First-principles data

Formula & Space group & System & Method & Remark & Result \\
\hline
tetragonal perovskite PbTiO3 & - & C replacing O (CO) (1-fold site), 1 of 18 replaced & r2SCAN+rVV10 & - & substitutional energy 8.13 eV \\
Pt2Si (platinum silicide) & P31m & Cr replacing Si (CrSi) (9-fold site), 1 of 9 replaced & r2SCAN+SOC & - & electronic DOS in a window of about ±0.4 eV centered on the Fermi energy 0.335 states/eV per atom; net spin magnetisation per cell 2.8 Bohr magnetons; highest spin moment of any atom 2.871 Bohr magnetons; maximum magnitude of the site-projected orbital moment 0.151 Bohr magnetons \\
Ba2AuP & Fm-3m & (110) surface, 16.5 Å film & PET-MAD-S 1.6+D3(BJ) (machine-learned potential) & - & specific surface energy 0.71 J m⁻² \\
CsK2I3 (cesium potassium iodide) & I4/mmm & - & PET-OMat-S (machine-learned potential) & - & K_0 9 GPa \\
Mo5Ag intermetallic & C2/m & (100) face, 7.7 Å thick film & HSE & - & electronic DOS in a window of about ±0.2 eV centered on the Fermi energy 0.532 states/eV per atom \\
Ba3ZnN2O & P4/mmm & - & r2SCAN+SOC & - & volume per atom 22.1 Å3/atom \\
Mn2Au3Al intermetallic & P4mm & (110) face, 7.1 Å thick film & r²SCAN & - & work function 4.54 eV \\
wurtzite AlAs & - & - & HISS & - & directionally averaged hole effective mass (harmonic mean) 0.327 m_e \\
ScZr3In3 intermetallic & P63/m & (0001) face, 4.9 Å thick film & GGA-PBEsol & - & specific surface energy 1.29 J m⁻² \\
PdAg2GaF6 (palladium silver gallium fluoride) & P-1 & (110) face, 12.9 Å thick film & GGA-PBEsol & doubtful: the cells may differ in a second way, such as a distortion that only some of them made, so their differences needn't come from the stated change & work function 6.27 eV \\
NiAl3 intermetallic & Pmmm & Ga replacing Al (GaAl) (next to 10 Al and 2 Ni), 1 of 24 replaced & GGA-PBEsol & - & substitutional energy 0.01 eV \\
LuFe2Si2 (lutetium iron silicide) & I4/mmm & (100) face, 3.9 Å thick film & r²SCAN & - & net magnetization 0.96 Bohr magnetons per atom \\
MgLaCoAl2 & P4/mmm & Cu substituting for Co, 1 in 8 & r²SCAN & - & substitutional energy 0.86 eV \\
WMoSe2Te2 & P3m1 & I substituting for Te (site 2 of 4), 1 in 12 & r2SCAN+D3(BJ) & - & unit-cell parameter a 3.412 Å; c-axis lattice parameter 27.22 Å; avg. dopant–NN distance (3 neighbors) 2.762 Å; atomic volume change ΔΩ/Ω_0 -0.001 % \\
Y2SnC (yttrium tin carbide) & P63/mmc & (10-10) face, 12.4 Å thick film & PET-OMAD-S (machine-learned potential) & - & specific surface energy 1.20 J m⁻² \\
V4C3Si & P63/mmc & - & HSE & - & C33 433.7 GPa; C44 205.9 GPa; ν_H 0.254 \\
CsLaTe2 (cesium lanthanum telluride) & R3m & (11-20) face, 7.0 Å thick film & SG4 & - & valence band maximum below the vacuum level 3.83 eV \\
Fe2Co3 intermetallic & R-3m & - & GGA-PBEsol & not the ground state & ΔE_f 0.07 eV atom⁻¹ \\
In5Al2N2P5 & Imm2 & neutral Al vacancy (VAl) (next to 4 P), supercell size: 28 atoms & GGA-PBEsol & doubtful & net spin magnetisation per cell 0.225 Bohr magnetons; highest spin moment of any atom 0.023 Bohr magnetons \\
Sr2In3 & Fdd2 & (100) surface, 11.3 Å film & GGA-PBEsol & - & work function 3.09 eV \\
Co2Ni2GeSi3 & Fmm2 & (110) surface, 4.4 Å film & GGA-PBEsol & - & electronic DOS in a window of about ±0.2 eV centered on the Fermi energy 0.861 states/eV per atom; highest spin moment of any atom 0.000 Bohr magnetons \\
V2MoFe intermetallic & Fm-3m & (110) face, 6.2 Å thick film & HSE & - & electronic DOS in a window of about ±0.2 eV centered on the Fermi energy 0.616 states/eV per atom \\
TaNbW6 & Imm2 & (010) surface, 11.2 Å film & SevenNet-l3i5 (machine-learned potential) & - & specific surface energy 3.00 J m⁻² \\
MoAlB4 (molybdenum aluminum boride) & Immm & C replacing B (CB), 1 of 16 replaced & GGA-PBEsol & - & substitutional energy 1.59 eV \\